Calculated properties

optB86b-vdW gives Cu2GeSb2S6 (P-42c) a magnetic moment of 0.00 μB per atom.